O vacancy with added 2 H near the interface of orthorhombic Hf0.5Zr0.5O2(100) on amorphous SiO2, located 0.3 Å inside the orthorhombic Hf0.5Zr0.5O2 layer from interface 1 by DFT (r2SCAN) (remark: one site in one model; not checked against measurements) -> binding energy (positive if bound) relative to 2 separate atoms of interstitial H 2.8 Å into the amorphous SiO2 (Fermi level at mid-gap of orthorhombic Hf0.5Zr0.5O2) 0.47 eV, binding energy (positive if bound) relative to 2 separate atoms of interstitial H 2.8 Å into the amorphous SiO2 (Fermi level at the CBM of orthorhombic Hf0.5Zr0.5O2) -0.32 eV